Calculated properties

Formula & Symmetry & Case & Functional & Remark & Result \\
\hline
amorphous Si$_{36}$N$_{22}$C$_{28}$H$_{54}$ (SiCN:H, [H] = 39 at.%) & - & reaction Si-CH3 + H2O → Si-OH + CH4 of one molecule with one Si-CH3 bond, TS at a single typical site (before reaction: bond length 1.87 Å, Si under attack with 2 N and 2 C neighbors, departing C with 3 H and 1 Si at 110°, 111° and 113° to the bond) & r2SCAN+rVV10 & the glass is a bond-switching model & Bader charge on the attacked Si atom 2.93 e; net Bader charge on the departing C -0.57 e; QTAIM charge of the molecule's O atom -1.33 e; Bader charge q(H) of the transferred atom 0.40 e \\
bare (110) face of tungsten & - & reaction pyrrole → C4H4N* + H* (by C-H scission), 1.13 nm² periodic slab, gas held at 10 Pa & transition-state theory on optB88-vdW//r2SCAN+rVV10 & r2SCAN+rVV10 missed its lab check on sticking probabilities & Arrhenius activation energy of the reaction from the adsorbed state at 250 °C 0.80 eV; decadic logarithm of the rate coefficient in s⁻¹ for reaction out of the adsorbed state at 250 °C 6.0; log10 k$_{r}$ (reverse reaction, k$_{r}$ in s⁻¹) at 250 °C 2.6; log10 of the reactive uptake coefficient at 250 °C 0.0 \\
methylated amorphous SiO2 (a model of SiOCH), with 2.8 Si-CH3 and 1.4 OH per nm² & - & reaction O-H* + Ru(EtCp)(NC4H4) → O-Ru(EtCp)* + pyrrole (Ru(EtCp)(NC4H4) = (ethylcyclopentadienyl)(pyrrolyl)ruthenium) at a full inhibitor layer of (dimethylamino)trimethylsilane (bound by SiMe3(NMe2) + H* → SiC3H9* + C2H7N; 0.7 per nm²), 1.45 nm² cell, gas at 10 Pa & transition-state theory on r2SCAN+rVV10 & not checked against measurements; from a constrained structure, not a true saddle; one patch of a glass that a learned potential made; the slab may have a lower form; the true top may be higher; with estimated vibrations & Arrhenius activation energy of the reaction from the adsorbed state at 250 °C 1.10 eV; log10 of the attempt frequency for reaction from the adsorbed state in s⁻¹ at 250 °C 11.8; decadic logarithm of the rate coefficient in s⁻¹ for reaction out of the adsorbed state at 250 °C 1.2; log10 k$_{r}$ (reverse reaction, k$_{r}$ in s⁻¹) at 250 °C 12.6; log10 of the reactive uptake coefficient at 250 °C -15.2 \\
gas-phase dissociation Ni(iPr-amd) → Ni + iPr-amd & - & iPr-amd: N,N'-diisopropylacetamidinato & ωB97M-V//ωB97X-D3(BJ) & not checked against measurements & dissociation energy at 0 K 3.30 eV \\
amorphous oxide of In and Zn in the atomic ratio 1:5 & - & Zn atom (bonded to 4 O; 3.73 Å from the defect) at interstitial H (charge +1; as a hydroxyl; nearest metals Zn at 2.4 Å, Zn at 2.5 Å, Zn at 2.5 Å, Zn at 2.6 Å and Zn at 2.7 Å) & r²SCAN & not checked against measurements; a learned potential made the glass; includes a lasting rearrangement of the glass; without the cell's charged background, about 0.2 eV higher per unit of positive charge; with the core hole its sign may differ & initial-state Zn 1s core-level shift (CLS) from the mean Zn binding energy in the defect-free film -0.09 eV; initial-state contribution to the Zn 1s binding energy shift, referenced to the same atom with no defect present 0.16 eV \\
reaction Ru(C2H5)Cp(CO)2* + O* → Ru(cyclo[CCHCHCHCH])(C2H5)(CO)2* + OH* on Ru(10-15) & - & - & rev-vdW-DF2 & this method missed its lab check & E$_{act}$ vs. separately adsorbed reactants 1.36 eV \\
Co at the Σ9 (114)[1-10] symmetric tilt grain boundary in fcc Cu & - & one solute atom per 1.08 nm² & r²SCAN & only its sign was checked against measurements & Rice-Wang change in work of separation per solute atom, solute at its most stable site on either fracture surface (negative if embrittling) 0.06 eV; change in the Griffith work of interfacial separation due to the solute (most stable site on either fracture surface) 0.01 J/m^2 \\
Ga dangling bond (backed by two As and one O) with Si in place of the Ga near the interface of Al2O3 on cation-terminated In0.5Ga0.5As(001) & - & 0.4 Å beneath interface 1 in In$_{0.5}$Ga$_{0.5}$As, upper cation-terminated (001) In$_{0.5}$Ga$_{0.5}$As–Al$_{2}$O$_{3}$ interface & HISS & one site in one model; one charge is only metastable; the same calculation in HSE06 missed its lab check & 0/-1 trap level above the In$_{0.5}$Ga$_{0.5}$As valence band edge 2.66 eV \\
vapor-phase oxidative addition (OA) step PtCl2(CO) + HI → PtHCl2I(CO) & - & - & transition-state theory with Eckart tunneling on PBE0-D3(BJ)//ωB97X-D3(BJ) & the same calculation in ωB97M-V missed its lab check on rates; overstated, as the saddle lies below the reactants; may be far slower at low pressure & log10 k at 100 °C (high-pressure limit, k in cm³ molecule⁻¹ s⁻¹) -9.7; log10 k at 200 °C (high-pressure limit, k in cm³ molecule⁻¹ s⁻¹) -9.9; log10 k at 300 °C (high-pressure limit, k in cm³ molecule⁻¹ s⁻¹) -10.3; log10 k at 400 °C (high-pressure limit, k in cm³ molecule⁻¹ s⁻¹) -10.6 \\
aqueous equilibrium [Ce(NH2OH)(H2O)7]³⁺ ⇌ [Ce(NH2O)(H2O)6]²⁺ + H2O + H⁺ & - & ligand, in any protonation state: hydroxylamine & ωB97M-V/SMD//B3LYP-D4 with 12 explicit outer waters & this method missed its lab check; the method's mean absolute error on like measurements is 1.6 log units & pK_a at 25 °C 7.3; standard Gibbs energy of reaction (Δ$_{r}$G°) at 25 °C 41.7 kJ mol⁻¹ \\
boron-doped silicon (Fd-3m) with a substitutional dopant concentration of 9.2×10²⁰ cm⁻³ (1.85 at.%) & - & periodically repeated neutral dopants, lattice constants fixed at the undoped r2SCAN values, no SOC & HSE06 on r2SCAN geometries & this method missed its lab check & calculated shift in bandgap energy from the undoped to the doped crystal (host-like band edges) -0.051 eV \\
pristine α-Al$_{2}$O$_{3}$(0001) & - & ordered monolayer of the carboxylic acid C7H6O2 (R-COOH → RCOO* + H*, R = phenyl, H* on a surface anion), surface density 5.11 molecules per nm², 2 in each cell & rev-vdW-DF2 & not checked against measurements & reaction energy per molecule relative to the uncoated surface and gas-phase molecules (negative = favorable) -2.46 eV; areal reaction energy ΔE/A (uncoated surface and gas as reference, ΔE < 0 favorable) -12.6 eV/nm² \\
polar orthorhombic (Pca21) Hf0.5Zr0.5O2 with Mg on 3.12% of the cation sites and compensating vacancies on 1.56% of the O sites & - & (001) film at +1% biaxial strain, one quasi-random Zr16Hf15MgO63 cell, single domain, axis 1 the long one and 3 along the polarization as counted from fluorite & r²SCAN & not checked against measurements & substrate-clamped piezoelectric constant d$_{33}$,f in the out-of-plane direction -4.20 pm/V \\
bixbyite In$_{2}$O$_{3}$ & - & hafnium–oxygen defect pair ($\mathrm{Hf_{In}}$–$\mathrm{O_{i}}$), charge +1, on the In site with 6 O at 2.13 to 2.23 Å, atom: Hf with 7 O at 2.08 to 2.19 Å, part of the defect & r2SCAN ΔSCF & such values missed their lab check, which had only other elements; the frozen core may make Hf's shifts 10 to 20% too large & Hf 4f XPS chemical shift vs. Hf on the In site (q = +1) -0.16 eV; Hf 4f BE shift due to initial-state effects, relative to the Hf-on-In defect at q = +1 -0.16 eV; final-state contribution to the Hf 4f core-level shift relative to Hf on the In site in charge state +1 0.00 eV \\
hafnon (HfSiO$_{4}$) & - & nitrogen–hydrogen defect pair ($\mathrm{N_{O}}$–$\mathrm{H_{i}}$), charge +1, spin 1/2, about C1 symmetry, nucleus: Si with 3 O at 1.60 to 1.61 Å and 1 N at 1.75 Å, 1.75 Å from the atom with the most spin & DD-PBE0 on HSE06 geometries & this charge is never the stable one & Voronoi spin population of the atom -0.002 electrons \\
Hf$_{0.5}$Zr$_{0.5}$O$_{2}$ (polar orthorhombic, No. 29) doped with Y and Ta on 6.25% and 6.25% of the cation sites respectively & - & unstressed, disorder represented by a single Hf$_{14}$Zr$_{14}$Y$_{2}$Ta$_{2}$O$_{64}$ quasirandom cell & GGA-PBEsol & not checked against measurements & a 5.247 Å; lattice constant b 5.044 Å; unit-cell edge c 5.066 Å \\
a-Al$_{2}$O$_{3}$ on a-Si$_{3}$N$_{4}$ & - & N atom (bonded to 2 Si at 1.70 to 1.71 Å and 1 Al at 1.82 Å; 1.5 Å into the amorphous Si3N4 from the interface) in a stack & HSE06 ΔSCF & atoms' shifts narrowly missed their lab check; one small model of the interface & N 1s CLS vs. mean BE inside a-Si$_{3}$N$_{4}$ 0.05 eV \\
Al3 Ni2 & P-3m1 & vacant aluminum site, Al (1a) site & r2SCAN + defect scattering theory & not checked against measurements & direction-averaged residual resistivity per atomic percent in the dilute limit 16.3 μΩ cm per at.%; specific residual resistivity along the a axis (dilute limit) 15.0 μΩ cm per at.%; specific residual resistivity along the c axis (dilute limit) 19.1 μΩ cm per at.% \\
gaseous RhOF⁺ & - & doublet, cation of: fluorooxorhodium & ωB97X-D3(BJ) & - & ZPVE 0.126 eV \\
reaction TaCl* → Ta* + Cl* on N-terminated ε-TaN(10-11) & - & - & harmonic transition-state theory on optB88-vdW//rev-vdW-DF2 & the same calculation in rev-vdW-DF2 missed its lab check on barriers & lg(k$_{fwd}$/s⁻¹) at 200 °C 4.6; lg(k$_{fwd}$/s⁻¹) at 300 °C 5.9; lg(k$_{fwd}$/s⁻¹) at 400 °C 6.9; log10 of the reverse rate constant in s⁻¹ at 300 °C, per site at unit coverages 10.5 \\
wurtzite AlN & P63mc & interstitial Fe, neutral, 2 unpaired electrons, 1e20 defects/cm³ & PBEsol (partly with r2SCAN force constants) + T-matrix and Boltzmann transport & the same calculation in r2SCAN missed its lab check; leaves out scattering by the defect's spin or reorientation & average phonon-defect scattering rate at 2 THz due to force-constant changes only 0.56 ns⁻¹; average phonon-defect scattering rate at 3 THz due to force-constant changes only 3.6 ns⁻¹; average phonon-defect scattering rate at 4 THz due to force-constant changes only 16 ns⁻¹; average phonon-defect scattering rate at 6 THz due to force-constant changes only 130 ns⁻¹; average phonon-defect scattering rate at 8 THz due to force-constant changes only 110 ns⁻¹; average phonon-defect scattering rate at 12 THz due to force-constant changes only 130 ns⁻¹ \\
amorphous InGaZnO4 & - & Ga atom (with a share of the trapped electrons; neighbours O at 1.86, 1.90 and 1.94 Å; nearest metal Ga at 2.46 Å; 5.19 Å from the defect) at an O vacancy holding one H (charge -1; as H on metal; the missing O was bonded to 2 In and 2 Zn; nearest metals In at 2.0 Å, Zn at 2.0 Å, In at 2.5 Å, Zn at 2.8 Å and Ga at 3.6 Å) & HSE06 on r2SCAN geometries & such values missed their lab check; a learned potential made the glass; it may ionize in a larger cell; metals trap two of the electrons, and in HSE06 such forms are almost never as stable as charge +1 & ⁷¹Ga quadrupole coupling constant (C_Q) -19.4 MHz; quadrupole asymmetry parameter η 0.60 \\
bare Ru(0001) versus methylated amorphous SiO2 (a model of SiOCH), with 2.8 Si-CH3 and 1.4 OH per nm² & - & initial uptake of (ethylcyclopentadienyl)(pyrrolyl)ruthenium after the inhibitor acetic acid (100 Pa; a layer with a one-molecule gap in each cell wherever it stays, which leaves SiOCH with none), precursor at 10 Pa & transition-state theory on r2SCAN+rVV10 (no better than guessing on published processes) & this method missed its lab check on sticking probabilities; first steps on ideal surfaces, not a film's selectivity; one patch of a glass that a learned potential made; the slab may have a lower form; this approach missed its lab check on selectivity; uptake on Ru(0001) is rough & log10 of the Ru(0001)/SiOCH uptake rate ratio at 150 °C -2.8; log10 of the Ru(0001)/SiOCH uptake rate ratio at 250 °C -3.2; log10 of the Ru(0001)/SiOCH uptake rate ratio at 350 °C -3.4 \\
a-InGaZnO (In:Ga:Zn = 1:2:1) & - & O atom (bonded to 1 In, 1 Ga and 2 Zn; 3.45 Å from the defect) at interstitial H (charge +1; as a hydroxyl; nearest metals Ga at 2.5 Å, In at 2.7 Å, Zn at 2.7 Å, In at 2.9 Å and Ga at 2.9 Å) & r²SCAN & not checked against measurements; a learned potential made the glass; without the cell's charged background, about 0.2 eV higher per unit of positive charge; with the core hole its sign may differ & initial-state O 1s core-level shift (CLS) from the mean O binding energy in the defect-free film 0.40 eV; initial-state contribution to the O 1s binding energy shift, referenced to the same atom with no defect present 0.38 eV \\
bare Cu(111) versus amorphous SiO2 with 4.1 OH per nm² & - & initial uptake of tetrakis(tert-butoxo)hafnium after the inhibitor butylphosphonic acid (100 Pa; a layer with a one-molecule gap in each cell wherever it stays), precursor at 10 Pa & transition-state theory on r2SCAN+rVV10 (no better than guessing on published processes) & this method missed its lab check on sticking probabilities; first steps on ideal surfaces, not a film's selectivity; one patch of a glass that a learned potential made; the limits are for a further step that takes 1 s or no time; the slab has a lower form; this approach missed its lab check on selectivity; uptake on Cu(111) is rough; uptake on SiO2 may be too high & lower bound on the orders of magnitude by which uptake is faster on Cu(111) than on SiO$_{2}$ at 150 °C -39.5; lower bound on the orders of magnitude by which uptake is faster on Cu(111) than on SiO$_{2}$ at 250 °C -33.7; lower bound on the orders of magnitude by which uptake is faster on Cu(111) than on SiO$_{2}$ at 350 °C -29.8; upper limit of the common logarithm of the uptake rate on Cu(111) divided by that on SiO$_{2}$, 150 °C -34.2; upper limit of the common logarithm of the uptake rate on Cu(111) divided by that on SiO$_{2}$, 250 °C -29.3; upper limit of the common logarithm of the uptake rate on Cu(111) divided by that on SiO$_{2}$, 350 °C -25.9 \\
isolated HfO$_{2}$(111) slab of 5 cation planes built from the cubic P-43m phase & - & after adsorption of 4 H$_{2}$O per 44 Å² on each of the two surfaces & r2SCAN+rVV10 & not checked against measurements; the film left that phase as it relaxed, and what it became depends on the search; some molecules are loosely bound and turn easily; sensitive to the arrangement of H & ⟨q$_{Bader}$⟩ of cations in cation layer 1 (numbered from the higher-E$_{vac}$ side) 2.67 e; ⟨q$_{Bader}$⟩ of cations in cation layer 2 (numbered from the higher-E$_{vac}$ side) 2.66 e; ⟨q$_{Bader}$⟩ of cations in cation layer 3 (numbered from the higher-E$_{vac}$ side) 2.66 e; ⟨q$_{Bader}$⟩ of cations in cation layer 4 (numbered from the higher-E$_{vac}$ side) 2.66 e; ⟨q$_{Bader}$⟩ of cations in cation layer 5 (numbered from the higher-E$_{vac}$ side) 2.66 e \\
a-InGaZnO (In:Ga:Zn = 1:1:2) & - & Ga atom (with a share of the trapped electrons; neighbours O at 1.86, 1.93 and 1.99 Å; nearest metal Zn at 2.39 Å; 4.5 Å from the defect) at an O vacancy holding one H (charge -1; as H on metal; the missing O was bonded to 1 Ga and 2 Zn; nearest metals Zn at 1.6 Å, Zn at 1.9 Å, Ga at 2.0 Å, Zn at 2.9 Å and Ga at 3.3 Å) & HSE06 ΔSCF on r2SCAN geometries & not checked against measurements; a learned potential made the glass; it may ionize in a larger cell; metals trap two of the electrons, and in HSE06 such forms are almost never as stable as charge +1; without the cell's charged background, about 0.2 eV higher per unit of positive charge & Ga 2p chemical shift in binding energy, referenced to the average of all Ga sites in the defect-free film -0.80 eV \\
SiH* → H* + Si* on Rh(211) & - & - & rev-vdW-DF2 & not checked against measurements & reaction energy at infinite separation of the adsorbed species -0.36 eV \\
gaseous Si(OH)(OEt)3 & - & name: triethoxy(hydroxy)silane & binary-encounter-Bethe (BEB) theory on Hartree-Fock orbitals with an ωB97M-V threshold & not checked against measurements & maximum total ionisation cross section by electron impact 23.8 Å²; electron energy at which the ionization cross section peaks 85 eV \\
rutile SnO$_{2}$ & - & titanium interstitial & DD-RSH-CAM & a lower state may be missing; less sure for a partly filled d or f shell; the host's gap may be too wide; this method missed its lab check & (+4/+3) defect level above the top of the valence band 2.69 eV; (+4/+3) defect level below the bottom of the conduction band 1.45 eV \\
undercoordinated Si site (three C neighbors, one dangling bond) to which H has been added near the boundary between SiO$_{2}$ and 4H-SiC(11-20) & - & 0.8 Å into the 4H-SiC from interface 1 & HISS & one site in one model; a lower structure may be missing; the same calculation in HSE06 missed its lab check & +1/0 CTL referenced to the 4H-SiC VBM 0.04 eV \\
a free-standing (111) film of 4 cation layers cut from polar orthorhombic (Pca21) Hf0.5Zr0.5O2 & - & polar axis c, Hf and Zr in alternate planes, 1×2 cell, with 1 × (O²⁻ added on the positive face and O²⁻ taken off on the negative face) per 91 Å² cell & PBEsol on r2SCAN+rVV10 geometries & not checked against measurements & specific surface energy (mean of both faces) 1.29 J/m^2; ΔE$_{tot}$ w.r.t. the bulk P21/c phase 511.1 meV per cation; bulk energy of the parent phase with respect to monoclinic P21/c bulk 55.2 meV per cation; energy change ΔE on adding charges to the faces of the bare film, per pair (negative if exothermic) -0.388 eV; vacuum level of the positively polarized surface relative to the negatively polarized surface 0.16 eV \\